## ScNiBeN in P4/nmm
GGA-PBE results
heat of formation: -0.97 eV/atom

## TiTa4N5 in P63/mmc
r²SCAN results
remark: the magnetic order is undecided
net spin moment: 0.09 μB/atom